First-principles data

| Crystal | System | Functional | Remark | Average bond length around Se [angstrom] | Distance of Se from the ideal lattice position [angstrom] | Average nearest-neighbor distance of the replaced atom in the undoped crystal [angstrom] |
|---|---|---|---|---|---|---|
| GaAs (space group F-43m) doped with Se to 1.4×10²¹ cm⁻³ (6.25% substitution of As) | periodic array of neutral dopants, at the undoped r2SCAN lattice, site symmetry -43m | DFT-r2SCAN | not checked against measurements | 2.556 | 0.00 | 2.454 |